DFT results

compound & case & theory & remark & classical (Franck-Condon) emission energy for radiative hole capture at charge -1 [eV] \\
\hline
monoclinic hafnium dioxide & $\mathrm{Sn_{Hf}}$ defect, net spin 0 μB at charge 0 and 1 μB at charge -1 & DFT-r2SCAN & one charge is never the lowest (negative U); the host also self-traps holes; such energies were too low in their lab check & 2.80 \\